First-principles data

LaMg6Y (P4/mmm, #123); r2SCAN+D3(BJ); mean atomic volume 25 Å3/atom